Compound  Space group  Theory  Remark  ΔH_mix relative to Cs2Pb2Cl5Br (Amm2) and Cs2Pb2I5Br (Amm2) [meV atom⁻¹]
Cs2Pb2I4ClBr  Amm2  LDA  doubtful: it includes the strain energy of another functional's geometry  8.318